DFT results

1. Al4MnRh2 [P4/mmm]: GGA-PBEsol transverse speed of sound in a polycrystal 3.394 km/s, elastic Debye temperature 465.7 K
2. AgGe2Te3 [C2/c]: MACE-MPA-0 (machine-learned potential) transverse speed of sound in a polycrystal 1.770 km/s, elastic Debye temperature 197.6 K
3. Mg4AgAl3 [P4/mmm]: HSE06 transverse speed of sound in a polycrystal 3.003 km/s, elastic Debye temperature 373.6 K
4. Cl4Na2Sn [Cmmm], at the lattice parameters of Na2SnBr4: GGA-PBEsol transverse speed of sound in a polycrystal 1.503 km/s, elastic Debye temperature 158.3 K
5. Ba2SrCaS4 [Imma]: PET-OMat-S+D3(BJ) (machine-learned potential) transverse speed of sound in a polycrystal 2.798 km/s, elastic Debye temperature 302.7 K
6. Ag6Si2Sr [P4/mmm], at the lattice parameters of CaAg6Si2: r²SCAN (remark: doubtful) transverse speed of sound in a polycrystal 2.262 km/s, elastic Debye temperature 286.1 K
7. K2SrZn2S4 [C2/m]: GGA-PBEsol transverse speed of sound in a polycrystal 2.139 km/s, elastic Debye temperature 242.7 K
8. TiPdSi [P63mc]: GGA-PBEsol transverse speed of sound in a polycrystal 3.219 km/s, elastic Debye temperature 436.3 K
9. Cd2S3Sn [C2/m], C2/m ordered phase: GGA-PBEsol transverse speed of sound in a polycrystal 2.288 km/s, elastic Debye temperature 276.6 K
10. CrAl3 [I4/mmm]: HSE06 transverse speed of sound in a polycrystal 4.701 km/s, elastic Debye temperature 620.1 K
11. AlAuSr2 [Amm2]: GGA-PBEsol transverse speed of sound in a polycrystal 1.447 km/s, elastic Debye temperature 155.0 K
12. AlGeMn6 [P-6m2]: r²SCAN (remark: not the ground state) transverse speed of sound in a polycrystal 3.275 km/s, elastic Debye temperature 439.6 K
13. Pt3V [Pmmn]: GGA-PBEsol transverse speed of sound in a polycrystal 2.260 km/s, elastic Debye temperature 311.1 K
14. BCsF2H2 [P1]: SevenNet-l3i5 (machine-learned potential) transverse speed of sound in a polycrystal 1.281 km/s, elastic Debye temperature 161.0 K
15. Al2PtRu [Fmm2]: PET-MAD-S 1.6 (machine-learned potential) transverse speed of sound in a polycrystal 3.129 km/s, elastic Debye temperature 433.5 K
16. MgSnCSe [Aem2]: MACE-MPA-0 (machine-learned potential) transverse speed of sound in a polycrystal 2.465 km/s, elastic Debye temperature 299.1 K